Computed values

compound, symmetry, case, method, result, lab value
CoNi2CuAl4, #47, -, PBEsol, lowest zone-center optical phonon frequency (negative if imaginary) 109.9 cm^-1; total EPC strength λ 0.304; electronic MFP λe (T = 300 K) 11.48 nm, -
Ga4PAs2Bi, #38, -, LDA, lowest zone-center optical phonon frequency (negative if imaginary) 25.09 cm^-1, -
Sc2MnNi2Sn, #164, -, PBEsol, lowest zone-center optical phonon frequency (negative if imaginary) 98.76 cm^-1, -
InAl3SbAs3, P3m1, -, PET-MAD-S 1.6 (machine-learned potential), lowest zone-center optical phonon frequency (negative if imaginary) 41.15 cm^-1, -
ordered LiIn0.5Al0.5Se0.5S1.5, #1, -, r²SCAN, lowest zone-center optical phonon frequency (negative if imaginary) 89.82 cm^-1, -
Ca2CuS3, #71, -, HSE06, lowest zone-center optical phonon frequency (negative if imaginary) 78.57 cm^-1, -
Y2Ru2Zn, #71, under +1.2% shear between [010] and [100], PBEsol, lowest zone-center optical phonon frequency (negative if imaginary) 113.1 cm^-1, -
BiTaO4, I41/a, -, r²SCAN, lowest zone-center optical phonon frequency (negative if imaginary) 59.92 cm^-1; average electronic part of the relative permittivity 5.460; polarization-averaged long-wavelength refractive index 2.337; signed birefringence (nε − nω) -0.096, -
HfTi5C3, #157, -, r²SCAN, lowest zone-center optical phonon frequency (negative if imaginary) 169.3 cm^-1, -
TaWMoAs3, #146, -, PBEsol, lowest zone-center optical phonon frequency (negative if imaginary) 119.2 cm^-1; phonon contribution to the basal-plane electrical resistivity at 300 K 26.93 μΩ·cm; phonon contribution to the c-axis resistivity at 300 K 12.92 μΩ·cm; total EPC strength λ 0.323; electronic MFP λe (T = 300 K) 6.201 nm, -
half-Heusler ZrCoAs, -, -, PET-OMat-S (machine-learned potential), lowest zone-center optical phonon frequency (negative if imaginary) 209.8 cm^-1; average lattice thermal conductivity at 300 K 18.42 W/(m·K); average lattice thermal conductivity of the isotopically pure crystal at 300 K 18.98 W/(m·K), -
strontium hafnate (SrHfO3), #12, -, r²SCAN, lowest zone-center optical phonon frequency (negative if imaginary) 93.25 cm^-1; average lattice thermal conductivity at 300 K 6.850 W/(m·K); average lattice thermal conductivity of the isotopically pure crystal at 300 K 6.866 W/(m·K), "SrHfO3 (orthorhombic perovskite, Pnma): thermal conductivity = 4.54 W/(m K) (ceramic, 298 K, 91% dense, laser flash)"